Calculated properties

Crystal & Symmetry & Case & Theory & Result \\
\hline
TeO₃ & R-3c & (0001)-plane biaxial strain: -3%, cell clamped out of plane & LDA & computed Eg (direct) 1.948 eV \\
ScIrSi & P-62m & - & GGA-PBEsol & formation enthalpy -1.15 eV/atom \\
PbCd₃S₄ & Cm & - & HSE & computed Eg 2.02 eV \\
In₂SiSTe₂ & P3m1 & - & AM05 & near-Fermi-level density of states (DOS, window half-width ≈ 0.2 eV) 0.323 states/eV per atom \\
WNi₃ & Pm-3m & - & GGA-PBEsol & formation enthalpy 0.10 eV/atom \\
SrCdO2 & R-3m & - & HSE & computed Eg 3.12 eV \\
TaZnGaGe & I-4m2 & - & GGA-PBEsol & ρ(300 K) 35.3 μΩ·cm \\
MgCdPd₃Si & R3m & - & r²SCAN & near-Fermi-level density of states (DOS, window half-width ≈ 0.2 eV) 0.195 states/eV per atom \\